Computed values

compound & space group & case & method & result \\
\hline
RuAsTe & P21/c & 99Ru Mössbauer spectrum & r2SCAN & δ(Ru) relative to metallic Ru -0.48 mm/s; quadrupole coupling eQV_zz at the Ru site -0.55 mm/s; electric field gradient (EFG) V$_{zz}$ at ruthenium nuclei -7.15 ×10²¹ V/m²; ruthenium electric field gradient (EFG) asymmetry parameter 0.49 \\
hexagonal thallium scandium selenide (TlScSe$_2$) & #194 & - & HSE06 & computed smallest valence-to-conduction band separation at the same k-point 2.06 eV; computed energy gap including spin-orbit interaction 0.86 eV; computed lowest direct bandgap including spin-orbit interaction 1.99 eV \\